Calculated properties

| Crystal | Symmetry | System | Theory | Remark | Result |
|---|---|---|---|---|---|
| Na3Ca3AlP4 | P63mc | neutral P interstitial, 44-atom cell | r2SCAN+rVV10 | - | net magnetic moment of the simulation cell (spin only) 1 Bohr magnetons; maximum spin magnetic moment on a single atom 0.256 Bohr magnetons |
| monoclinic Cu2CdSiSe2Te2 | C2 | Sb_{Si}, 1 in 5 | DFT-PBEsol | doubtful | net magnetic moment of the simulation cell (spin only) 0.498 Bohr magnetons; maximum spin magnetic moment on a single atom 0.060 Bohr magnetons |
| orthorhombic Ca2Al2O5 | Ima2 | Zr_{Al} (4-fold site), 1 in 8 | DFT (LDA) | - | net magnetic moment of the simulation cell (spin only) 0.999 Bohr magnetons; maximum spin magnetic moment on a single atom 0.320 Bohr magnetons |
| monoclinic La2Ti2SiO9 | C2/m | In_{Ti} (site 1 of 2), 1 in 4 | DFT-PBEsol | doubtful | net magnetic moment of the simulation cell (spin only) 1 Bohr magnetons |
| orthorhombic Li2ZnGeO4 | Pmn2_1 | neutral v_{Li}, 32-atom cell | DFT (r2SCAN) | - | net magnetic moment of the simulation cell (spin only) 1 Bohr magnetons; maximum spin magnetic moment on a single atom 0.218 Bohr magnetons |
| R-phase BiFeO3 | - | Zr_{Fe}, 1 in 8 | DFT (r2SCAN) | - | net magnetic moment of the simulation cell (spin only) 4 Bohr magnetons; maximum spin magnetic moment on a single atom 3.885 Bohr magnetons |
| rhombohedral Cr7Ge | R-3m | close pair | DFT (r2SCAN) | - | net magnetic moment of the simulation cell (spin only) 0.000 Bohr magnetons |
| orthorhombic MgVO3 | Cmcm | Se_{Mg}, 1 in 8 | r2SCAN+D3(BJ)-ATM | - | net magnetic moment of the simulation cell (spin only) 6 Bohr magnetons; maximum spin magnetic moment on a single atom 0.782 Bohr magnetons |
| trigonal SrRu2O6 | P-31m | C_{O}, 5.56% C | DFT (LDA) | doubtful | net magnetic moment of the simulation cell (spin only) 0.111 Bohr magnetons; maximum spin magnetic moment on a single atom 0.054 Bohr magnetons |
| tetragonal Ga5Al2Sb7 | I-4m2 | Sn_{Sb} (site 4 of 4), 7.14% Sn | hybrid DFT (HSE06) | doubtful | net magnetic moment of the simulation cell (spin only) 0.000 Bohr magnetons; maximum spin magnetic moment on a single atom 0.000 Bohr magnetons |
| beta-SeO2 | Pmc2_1 | H_{O} (site 3 of 3), 1 in 16 | rVV10 | - | net magnetic moment of the simulation cell (spin only) 1 Bohr magnetons; maximum spin magnetic moment on a single atom 0.184 Bohr magnetons |
| rhombohedral LiOsF6 | R-3 | Cl_{F}, 4.17% Cl | DFT-PBEsol | - | net magnetic moment of the simulation cell (spin only) 12 Bohr magnetons; maximum spin magnetic moment on a single atom 1.582 Bohr magnetons |
| rhombohedral NaN3 | R-3m | O_{N} (4-fold site), 1 in 39 | r2SCAN+D3(BJ)-ATM | - | net magnetic moment of the simulation cell (spin only) 1 Bohr magnetons; maximum spin magnetic moment on a single atom 0.282 Bohr magnetons |
| monoclinic TlIn5S6 | P2_1/m | Cd_{In} (site 4 of 5), 1 in 20 | DFT (r2SCAN) | - | net magnetic moment of the simulation cell (spin only) 1 Bohr magnetons; maximum spin magnetic moment on a single atom 0.114 Bohr magnetons |
| orthorhombic TiHf2NbO8 | Cmmm | neutral v_{O} (next to 2 Hf and 1 Nb), 24-atom cell | r2SCANh | - | net magnetic moment of the simulation cell (spin only) 2 Bohr magnetons |
| RbSr2O6I | R-3 | Se substituting for I, 1 in 4 | r2SCAN+D3(BJ)-ATM | - | net magnetic moment of the simulation cell (spin only) 1 Bohr magnetons; maximum spin magnetic moment on a single atom 0.158 Bohr magnetons |
| tetragonal Cd4MnSe4Te | I-4 | As_{Te}, 1 in 4 | DFT-PBEsol | - | net magnetic moment of the simulation cell (spin only) 19 Bohr magnetons; maximum spin magnetic moment on a single atom 4.119 Bohr magnetons |
| monoclinic CuWO4 | P2_1/c | Ta_{W}, 1 in 4 | BEEF-vdW | not the ground state; doubtful: the moment doesn't fit the electron count, so bands are partly filled on this k-mesh | net magnetic moment of the simulation cell (spin only) 4.168 Bohr magnetons; maximum spin magnetic moment on a single atom 0.742 Bohr magnetons |
| cubic Ba2ZrTiO6 | Fm-3m | vanadium atom occupying a Ti lattice site, 1 in 4 | PBEsol+SOC | - | net magnetic moment of the simulation cell (spin only) 0.999 Bohr magnetons; maximum spin magnetic moment on a single atom 0.840 Bohr magnetons; highest atom-resolved orbital moment m_L in absolute value 0.112 Bohr magnetons |
| monoclinic Cd3Zn4O7 | Cm | Mn_{Zn} (site 3 of 4), 1 in 12 | DFT (r2SCAN) | - | net magnetic moment of the simulation cell (spin only) 4.92 Bohr magnetons; maximum spin magnetic moment on a single atom 4.083 Bohr magnetons |
| wurtzite-derived Mg2PN3 | - | Sb_{Mg}, 1 in 16 | DFT (r2SCAN) | - | net magnetic moment of the simulation cell (spin only) 1 Bohr magnetons; maximum spin magnetic moment on a single atom 0.177 Bohr magnetons |
| orthorhombic VSe | Cmcm | Fe_{V}, 1 in 16 | DFT (r2SCAN) | - | net magnetic moment of the simulation cell (spin only) 1 Bohr magnetons; maximum spin magnetic moment on a single atom 3.373 Bohr magnetons |
| trigonal BaOsCoO6 | P312 | neutral v_{O}, 27-atom cell | DFT-PBEsol | - | net magnetic moment of the simulation cell (spin only) 1 Bohr magnetons; maximum spin magnetic moment on a single atom 0.664 Bohr magnetons |
| monoclinic Rb4IrO4 | C2/m | neutral v_{Rb} (6-fold site), 36-atom cell | DFT (LDA) | - | net magnetic moment of the simulation cell (spin only) 11 Bohr magnetons; maximum spin magnetic moment on a single atom 1.462 Bohr magnetons |